Computed values

- amorphous SiO₂ film surface with an areal OH density of 4.1/nm², reaction [C2H3O2]* + HfCp(NMe2)3 → NMe2* + [C2H3O2]Hf(C5H5)(NMe2)2 (HfCp(NMe2)3 = (cyclopentadienyl)tris(dimethylamido)hafnium) at a full inhibitor layer of acetic acid (bound by AcOH + OH* → C2H3O2* + H2O; 3.4 per nm²), less one molecule per cell,, 1.45 nm² surface unit cell: optB88-vdW//r²SCAN+rVV10 (remark: not checked against measurements; one patch of a glass that a learned potential made; the separated products may be too high; the slab has a lower form) energy of the separated products relative to the separated reactants -0.36 eV
- amorphous In-Ga oxide (In:Ga = 1:1), O atom (neighbours Ga at 1.82 Å (which has 4 O), Ga at 1.90 Å (4 O), In at 2.25 Å (5 O), In at 2.56 Å (7 O); 2.57 Å from the defect) at an O vacancy (charge +2; the missing O was bonded to 2 In and 1 Ga; nearest metals Ga at 2.5 Å, In at 2.5 Å, In at 2.6 Å, Ga at 2.7 Å and In at 3.4 Å), 1 eV broadening, energy scale calibrated to ZnO's measured peak: r²SCAN with half a core hole (remark: such values missed their lab check; a learned potential made the glass) leading-edge position of the O K-edge XAS at σ_abs = 0.25 Mb 532.46 eV, absorption-weighted mean photon energy ⟨E⟩ at the O K edge from 528 to 548 eV 538.90 eV, O K-edge XAS peak position (1st of 4 peaks) 534.5 eV, E_peak (O K-edge XAS, 2nd of 4 peaks) 537.1 eV, O K-edge photoabsorption peak location (no. 3 of 4) 541.3 eV, photon energy of the 4th of 4 absorption maxima at the oxygen K edge 544.2 eV
- clean Si(111)-2×2 with adatoms, reaction NH3(g) → NH2* + H* (dissociative adsorption; NH2 goes to the Si adatom and H to the Si rest atom) at an adatom and the nearest rest atom (bare Si and bare Si), 1.54 nm² surface cell: rev-vdW-DF2//r²SCAN+rVV10 (remark: not checked against measurements) product energy relative to the isolated reactants -1.85 eV
- wurtzite AlN in which Zn replaces 6.25% of the cations and 2.08% of the N sites are left vacant for charge compensation, relaxed lattice parameters and positions (zero stress), one Al₄₅Zn₃N₄₇ SQS, no configurational averaging: GGA-PBEsol ε_⊥(0) relative to c at fixed strain 8.48, static dielectric constant along c at fixed strain 10.29
- amorphous InGaZnO4 of low density (5.53 g/cm³), O atom (bonded to 1 In and 2 Ga; 2.86 Å from the defect) at interstitial H (charge +1; as a hydroxyl; nearest metals Ga at 2.4 Å, Ga at 2.5 Å, In at 2.7 Å, Ga at 2.8 Å and In at 3.5 Å): LAK on r²SCAN geometries (remark: such values missed their lab check; a learned potential made the glass) C_Q(¹⁷O) 5.13 MHz
- zinc-blende AlSb, Mo incorporated on the Al sublattice (MoAl): DD-RSH-CAM nearest-neighbour Mo–Sb distance, charge state +1 2.68 Å, displacement of Mo from the lattice site in charge state +1 0.13 Å, nearest-neighbour Mo–Sb distance, charge state 0 2.70 Å, displacement of Mo from the lattice site in charge state 0 0.08 Å, nearest-neighbour Mo–Sb distance, charge state -1 2.72 Å, displacement of Mo from the lattice site in charge state -1 0.01 Å
- ZrSi₂ [Cmcm], P interstitial (Pᵢ): LAK + defect scattering theory (remark: not checked against measurements; a host atom left its site as it relaxed) average residual resistivity per at.% over crystal directions, dilute limit 69.4 μΩ cm per at.%
- monoclinic HfO2 [P21/c], Sc on Hf's site, charge -1, no free-carrier scattering, 1e20 defects/cm³, averaged over directions: r²SCAN + T-matrix and Boltzmann transport (remark: this method missed its lab check on dopants that give free carriers; the defect's scattering is probably a little low; the host's anharmonic force constants fit less well than usual) lattice thermal conductivity κ_L at 300 K including only the force-constant perturbation of the defect 12.6 W/m·K
- octafluorocyclobutane adsorbed on β-Si3N4(0001) with 6.0 OH and 6.0 NH per nm², associative (non-dissociative) adsorption at 0.67 nm⁻²: RPBE-D3//r²SCAN+rVV10 (remark: not checked against measurements; the surface is metastable, as it has a lower form) E_slab+ads − E_slab − E_ads,free -0.26 eV
- gas-phase dissociative electron capture by [AlH₃(py)] producing [AlH₃]⁻ and neutral pyridine, py: pyridine: CCSD(T)//ωB97X-D3(BJ) (remark: not checked against measurements) thermochemical onset at 0 K 0.91 eV
- wurtzite AlN [P6₃mc], As incorporated on the Al sublattice (AsAl), ground-state configuration in each charge state: HSE (remark: not checked against measurements) P_min (q = +2, E_F at VBM), lowest principal value of the elastic dipole tensor P_ij (P > 0 for expansion) -6.1 eV, elastic dipole tensor, middle principal component, q = +2, E_F at VBM, positive if the defect expands the lattice -6.1 eV, elastic dipole tensor, max. principal value (q = +2, E_F at VBM, > 0 for expansion) 12.8 eV
- substitutional N on the O site in amorphous Ga-Zn-O (Ga:Zn = 5:1), O site originally coordinated by three Ga at 1.85, 1.85 and 1.89 Å, Fermi level at the CBM, relative to ½N₂ and ½O₂: DD-PBE0 (remark: a learned potential made the glass; not checked against measurements, and a related check on crystals missed; one site in one model) defect formation energy E^f[X^q] for q = +1 5.96 eV, defect formation energy E^f[X^q] for q = -1 2.45 eV
- gas-phase ion-pair formation e⁻ + Nb(NtBu)Br2 → Nb(NtBu)Br⁺ + Br⁻ + e⁻: r²SCAN-D4//ωB97X-D3(BJ) (remark: not checked against measurements) thermochemical onset at 0 K 7.76 eV
- bare NiAl(110), reaction MoCl5 → MoCl4* + Cl* at a full inhibitor layer of aniline (bound by aniline → C6H6N* + ½ H2; 4.3 per nm²), 0.92 nm² cell: r²SCAN+rVV10 (remark: not checked against measurements; the inhibitors move aside, over an unknown barrier) adsorbed-product state energy with respect to the isolated reactants -0.85 eV
- clean Mo(110) surface, C atom (bonded to H, N and 2 C; one of 2 alike) of intact adsorbed SiH3(NiPr2), adsorbed at a surface density of 0.89 × 10¹⁴ per cm²: r²SCAN ΔSCF on r²SCAN+rVV10 geometries (remark: its lab check passed, but had no case like this; at best metastable, as a reacted form is lower) binding energy E_b of the carbon 1s level with respect to the Fermi energy after calibration to one experimental line 285.80 eV
- splitting of SiCl₃CH₃* into co-products CH₃* and SiCl₃* on the (110) face of tungsten: rev-vdW-DF2 (remark: this method missed its lab check; the path may rise further; only an estimate, as no saddle converged; further bonds break past the saddle) activation energy from the adsorbed reactant 0.08 eV, transition-state energy relative to the gas-phase reactant -0.57 eV
- step with initial state cyclo[CCCCHCHCH]* and final state CCHCHCHCC* on Ir (211): r²SCAN+rVV10//rev-vdW-DF2 (remark: the same calculation in rev-vdW-DF2 missed its lab check) activation energy from the adsorbed reactant 0.92 eV
- CHNH₂_ad → CNH₂_ad + H_ad on δ-Ni₂Si (100) (Ni-terminated, axes b < a < c): rev-vdW-DF2 (remark: this method missed its lab check) activation energy from the adsorbed reactant 0.77 eV
- YSi [Cmcm], Cl substituting for Y in an off-center position: LAK + defect scattering theory (remark: not checked against measurements) average residual resistivity per at.% over crystal directions, dilute limit 67.8 μΩ cm per at.%
- 4H-SiC, C vacancy adjacent to Ti incorporated on the Si sublattice (VC–TiSi), at the h site of C and the k site of Si, spin moment 1 μB in charge state +1 and 0 μB in charge state 0: r²SCAN (remark: the spin is unsure; a lower electronic state was found; such values missed their lab check) energy released on relaxing charge state +1 from the equilibrium geometry of charge state 0 to its own 0.42 eV, Huang–Rhys factor S for relaxation in charge state +1 from the geometry of charge state 0 8.6, effective phonon frequency ħΩ for charge state +1 in the +1/0 configuration coordinate diagram 42 meV, energy released on relaxing charge state 0 from the equilibrium geometry of charge state +1 to its own 0.41 eV, Huang–Rhys factor S for relaxation in charge state 0 from the geometry of charge state +1 8.1, effective phonon frequency ħΩ for charge state 0 in the +1/0 configuration coordinate diagram 44 meV
- near-interface O vacancy in SiO₂/Si(001), 5.4 Å from interface 2 in a-SiO₂, coordinated by 2 Si: TASK (remark: one site in one model; shallow levels aren't counted) equilibrium charge state for any Fermi level position in the Si gap 0.00 e
- a regular Zn-O bond near the interface of amorphous SiO2 on amorphous InGaZnO4, 0.6 Å into the amorphous SiO2 from interface 1, total charge 0, reaction: among the atoms of Zn-O + NH3, a step that breaks In-O, In-O, Zn-O, Zn-O, Zn-O, Si-N and N-H and forms In-O, Zn-N, Zn-O, Zn-N and O-H: HSE (remark: one path at one site in one model; may include a change elsewhere in the stack; not checked against measurements) ΔE_rxn 2.43 eV
- polar orthorhombic (Pca21) ZrO2 with Gd on 3.12% of the cation sites, Ga on 3.12% of the cation sites and compensating vacancies on 1.56% of the O sites, stress-free, one quasi-random Zr30GdGaO63 cell, uniform polarization reversal with oxygen crossing the cation planes, through Pbcm: GGA-PBEsol (remark: the same calculation in r2SCAN+rVV10 missed its lab check; real films switch at far lower fields) theoretical intrinsic coercivity from the steepest slope of the polarization-reversal path, forward 13.9 MV/cm, backward-switching intrinsic E_c, from the steepest gradient of the energy–polarization path 13.3 MV/cm
- amorphous indium gallium zinc oxide with an atomic ratio of In:Ga:Zn = 3:1:2, Zn atom (bonded to 4 O at 1.95 to 2.04 Å), quenched, defect-free, sample ID 5: LAK on r²SCAN geometries (remark: such values missed their lab check; a learned potential made the glass) ⁶⁷Zn quadrupolar coupling constant C_Q 13.6 MHz